First-principles data

At the DFT (r2SCAN) level, Fe3 Nb2 Re2 (P6/mmm, hexagonal) shows a net magnetic moment of 0.00 μB/atom.

According to hybrid DFT (HSE06), ZrNBr (Pmmn) has a net magnetic moment of 0.00 μB/atom.

At the r2SCAN+U level, perovskite CaMnO3 (Pnma, orthorhombic) shows a net magnetic moment of 0.00 μB/atom.

At the r2SCAN+rVV10 level, kesterite Ag2CdSnSe4 shows a net magnetic moment of 0.00 μB/atom.